Crystal; System; Theory; Relative weight of the specified vibration in the band [%]
hydroxylated (101) face of α-cristobalite SiO₂ with 4.9 OH nm⁻² present as single silanols; "band of the bend of OH bonded to Hf and Si (mixed with the Si-O stretch of OH bonded to Si; one mode per cell) at the reacting site before the step O-Hf(OMe)3* → O-HfH(OMe)2* + H2C=O (earlier: Hf(OMe)4 monomer binds at O-H and loses OMe as MeOH), in-plane cell area of 1.6 nm²"; r2SCAN+rVV10; 51